SiH2Cl2 oxidative addition at Ir(Me-amd)(CO) forming IrH(Me-amd)(SiHCl2)(CO) in the gas phase, Me-amd: N,N'-dimethylacetamidinate | ωB97X-D3(BJ) | Hirshfeld partial charge on the Ir atom of the first reactant: 0.06 e | r(Si-H) for the reacting bond of reactant 2: 1.47 angstrom | second-reactant Mayer bond order for the Si–H bond that undergoes reaction: 0.94 | charge on the silicon centre in the second reactant by Hirshfeld partitioning: 0.35 e
the gas-phase oxidative addition Ir(Me-amd)(CO) + CH3OH → IrH(Me-amd)(CH3O)(CO), Me-amd: N,N'-dimethylacetamidinate | ωB97X-D3(BJ) | Hirshfeld partial charge on the Ir atom of the first reactant: 0.06 e | r(O-H) for the reacting bond of reactant 2: 0.96 angstrom | second-reactant Mayer bond order for the O–H bond that undergoes reaction: 0.98 | charge on the oxygen centre in the second reactant by Hirshfeld partitioning: -0.26 e
gas-phase oxidative addition Ir(EtCp)(CO) + HCl → IrH(EtCp)Cl(CO) | ωB97X-D3(BJ) | Hirshfeld partial charge on the Ir atom of the first reactant: 0.02 e | r(Cl-H) for the reacting bond of reactant 2: 1.28 angstrom | second-reactant Mayer bond order for the Cl–H bond that undergoes reaction: 0.99 | charge on the chlorine centre in the second reactant by Hirshfeld partitioning: -0.13 e